Computed values

Within MACE-MPA-0 (machine-learned potential), RuMn3O8 (Pm) (-0.8% uniaxial strain along [100]) (remark: not the ground state) is found to have an energy relative to the unstrained cell of 0.132 meV/atom and a uniaxial stress, positive in tension of -0.401 GPa.